At the PET-OMat-S+D3(BJ) (machine-learned potential) level, Mg4SeTe3 [I-42m] (+0.8% biaxial strain in the (001) plane) shows an E_strain of 0.345 meV per atom and a ⟨σ_∥⟩ (tension positive) of 0.218 GPa.
According to HSE12s, orthorhombic Ir2PtCu2Al3 [Cmm2, orthorhombic] has a V/N of 13.5 Å^3/atom.
At the hybrid DFT (HSE06) level, trigonal ZrHfNbN3 [P3m1, trigonal] (under biaxial strain of -2.25% in the (0001) plane) shows a computed energy band gap of 0.00 eV.
At the PET-OMAD-S (machine-learned potential) level, SnSi4 [C2/m] (remark: without LO-TO splitting) shows a highest Γ-point phonon frequency of 481 cm⁻¹.
At the hybrid DFT (HSE06) level, monoclinic Ag2ZnSiS3Se [Cm, monoclinic] (in the unit cell of Ag2CdSiS3Se) shows a computed minimum direct band gap of 1.804 eV.
At the DFT (PBEsol) level, W4VN5 [P-6m2] shows a ρ(300 K) of 37.6 μΩ·cm.
At the DFT (r2SCAN) level, orthorhombic PbS2 (lead(IV) sulfide) [Pbcn, orthorhombic] shows a theoretical density of 5.535 g/cm³, a nearest-neighbor distance averaged over all atoms of 2.378 angstrom, a lattice parameter a of 5.053 angstrom, a length of lattice vector b of 8.129 angstrom, a c-axis length of 7.926 angstrom and a mean S–neighbor distance (3 nearest neighbors) of 2.680 angstrom.
At the DFT (r2SCAN) level, antiperovskite Mn3PtN [Pm-3m] (remark: not the ground state) shows a magnetic moment per atom of 2.22 μB per atom.
According to rVV10, rhombohedral In4Al3P4As3 [R3m, rhombohedral] has a computed minimum direct band gap of 0.605 eV.
According to DFT (r2SCAN), monoclinic ScSbTi4O11 [Cm, monoclinic] has a length of lattice vector b of 3.695 angstrom, a c-axis length of 9.942 angstrom, a theoretical density of 4.352 g/cm³, a nearest-neighbor distance averaged over all atoms of 1.886 angstrom, an interaxial angle β in the conventional cell of 131.9 deg and a shortest Sc–X distance (X in the first shell) of 1.955 angstrom.
According to DFT (r2SCAN), Heusler Co2MnGa [Fm-3m, cubic] has a V/N of 11.4 Å^3/atom.
According to PET-OMat-S (machine-learned potential), orthorhombic PdPt5Ge3 [Amm2, orthorhombic] (remark: doubtful: the cell and its end members may not have kept one structure) has an E_mix (ref. Pt2Ge and Pd2Ge, both P-62m) of -19.24 meV per atom.
At the DFT (r2SCAN) level, Al3B2As5 [R3m] (+2.4% biaxial strain in the (10-10) plane) (remark: without LO-TO splitting) shows a highest Γ-point phonon frequency of 634 cm⁻¹.
According to DD-RSH-CAM, orthorhombic Y2Se3 (yttrium(III) selenide) [Fddd, orthorhombic] has a computed minimum direct band gap of 2.618 eV.
At the PET-OMAD-S (machine-learned potential) level, orthorhombic AlInN2 [Pmn2_1, orthorhombic] shows a G_H of 82.71 GPa, a modulus of elasticity (Hill average) of 211.8 GPa, a Voigt-Reuss-Hill Poisson ratio ν_VRH of 0.280, an estimated Vickers hardness (empirical correlation) of 12.49 GPa, a longitudinal acoustic velocity (polycrystalline average) of 6.997 km s⁻¹ and an isotropic aggregate V_S of 3.868 km s⁻¹.
According to rigid-ion Morse (force field), orthorhombic Ca2ZnO3 [Immm, orthorhombic] has a G_H of 65.41 GPa, a modulus of elasticity (Hill average) of 167.7 GPa, a Voigt-Reuss-Hill Poisson ratio ν_VRH of 0.282, a longitudinal acoustic velocity (polycrystalline average) of 7.000 km s⁻¹, an isotropic aggregate V_S of 3.857 km s⁻¹ and a θ_D from the mean sound velocity of 556.2 K.
At the hybrid DFT (HSE06) level, orthorhombic BaZnO2 (barium zincate) [Cmcm, orthorhombic] shows a computed energy band gap of 3.85 eV.
At the r²SCAN+SOC level, tetragonal La2Ru2GeSi [P4mm, tetragonal] (external pressure of 8 GPa) shows a V/N of 20.0 Å^3/atom.
At the hybrid DFT (HSE06) level, Ca2AgPt3 [R-3m] shows an elastic tensor component C33 of 176.8 GPa, an elastic tensor component C44 of 38.12 GPa, a Voigt-Reuss-Hill Poisson ratio ν_VRH of 0.319, a longitudinal acoustic velocity (polycrystalline average) of 4.036 km s⁻¹, an isotropic aggregate V_S of 2.083 km s⁻¹ and a θ_D from the mean sound velocity of 258.3 K.
According to DFT (r2SCAN), cubic PtPdNi4 [F-43m, cubic] (in the unit cell of MnPdNi4) (remark: without LO-TO splitting) has a highest Γ-point phonon frequency of 382 cm⁻¹.
At the DFT (r2SCAN) level, HfZrO4 [I-4m2] (+1.5% biaxial strain in the (001) plane) shows a lowest optical-branch frequency at the BZ center (negative for an imaginary mode) of 131.5 cm⁻¹, a directionally averaged lattice thermal conductivity κ_L at room temperature of 16.68 W/mK, an in-plane (⊥ c) lattice thermal conductivity at room temperature of 20.49 W/mK, a lattice contribution to the c-axis thermal conductivity at room temperature of 9.068 W/mK and a lattice thermal conductivity (κ_xx + κ_yy + κ_zz)/3 at room temperature with one isotope per element of 16.82 W/mK.
According to hybrid DFT (HSE06), monoclinic In3Al2N3P2 [Cm, monoclinic] has a V/N of 16.6 Å^3/atom.
At the rVV10 level, orthorhombic CrTe2 (chromium ditelluride) [Cmcm, orthorhombic] shows a V/N of 26.1 Å^3/atom.
At the DFT (PBEsol) level, Mg2GeSiN4 [I-4] shows a bulk modulus K of 167 GPa.
At the DFT (PBEsol) level, LaScCu2O2Te2 [P4mm] (on the lattice of LuScCu2O2Te2) (remark: without LO-TO splitting) shows a highest Γ-point phonon frequency of 493 cm⁻¹.
At the HSEsol level, orthorhombic Co2RhNi3Cd6 [Immm, orthorhombic] shows an average DOS within approximately ±0.4 eV of the Fermi level of 0.342 states/eV per atom, a spin polarisation near the Fermi level of -3.88 % and a largest local magnetic moment (spin contribution) of 1.952 μB.
At the DFT (PBEsol) level, tetragonal La4O4BrClI2 [I4mm, tetragonal] (remark: doubtful: it relaxed to a cell whose proportions differ from the given one's by over 8%) shows an electron effective mass m* of 0.77 m_0.
According to DFT (PBEsol), triclinic Cu4Zn2Si2Se5S3 [P1, triclinic] (under +2.25% shear between [001] and [100]) has a lowest optical-branch frequency at the BZ center (negative for an imaginary mode) of 51.54 cm⁻¹.
At the r²SCAN-L level, In2S [P-3m1] shows a V/N of 26.1 Å^3/atom.
According to DFT (r2SCAN), hexagonal YAgAs [P6_3/mmc, hexagonal] has a theoretical density of 7.146 g/cm³, a nearest-neighbor distance averaged over all atoms of 2.760 angstrom, a lattice parameter a of 4.433 angstrom, a c-axis length of 7.420 angstrom and a ⟨d⟩ from the Ag site to its 3 NNs of 2.559 angstrom.
At the MACE-MPA-0 (machine-learned potential) level, LaHgAsO [P4/nmm] shows a lowest optical-branch frequency at the BZ center (negative for an imaginary mode) of 29.15 cm⁻¹.
At the DFT (PBEsol) level, trigonal Sr3Fe2PbO9 [P-3m1, trigonal] (remark: doubtful: it relaxed to a cell whose proportions differ from the given one's by over 8%) shows a magnetic moment per atom of 0.40 μB per atom.